Calculated properties

With r2SCAN+rVV10, we obtain for SbAsTe3 [C2/m] a magnetic moment per atom of 0.0 μB per atom.
Calculations on GaLi2Ni [No. 216] with PBEsol yield a magnetic moment per atom of 0.0 μB per atom.
With r2SCAN+rVV10, we obtain for As2K3Mg3Sb [No. 67] a magnetic moment per atom of 0.0 μB per atom.
Calculations on As2MgZr [No. 164] with r2SCAN yield a magnetic moment per atom of 0.0 μB per atom.
With r2SCAN, we obtain for LaTa2Ru3 [P4/mmm] a magnetic moment per atom of 0.0 μB per atom.
Calculations on CaO5Ti2 [No. 62] with HSE06 yield a magnetic moment per atom of 0.0 μB per atom.
With r2SCAN, we obtain for Co2Ni3Sb [No. 176] a magnetic moment per atom of 0.9 μB per atom.
With r2SCAN+rVV10, we obtain for Au2CsGa4Ru2 [No. 139] a magnetic moment per atom of 0.0 μB per atom.
With r2SCAN+rVV10, we obtain for HgSbAs [R3m] a magnetic moment per atom of 0.0 μB per atom.
Calculations on Ac2N3Sc [No. 15] with r2SCAN yield a magnetic moment per atom of 0.0 μB per atom.
Calculations on La12ScPd11AgSn11 [Amm2] with r2SCAN yield a magnetic moment per atom of 0.0 μB per atom.
With r2SCAN, we obtain for GePtSn [No. 14] a magnetic moment per atom of 0.0 μB per atom.
Calculations on S16SrZn15 [No. 156] with r2SCANh yield a magnetic moment per atom of 0.0 μB per atom.
Calculations on LaRbSe2 [No. 166] with r2SCAN+rVV10 yield a magnetic moment per atom of 0.0 μB per atom.
Calculations on DyCo2In [Pmma] with r2SCAN (remark: 4f moments left out; the magnetic order is undecided) yield a magnetic moment per atom of 0.0 μB per atom.
Calculations on N4Si2Ta [No. 187] with r2SCAN (remark: the magnetic order is undecided) yield a magnetic moment per atom of 0.1 μB per atom.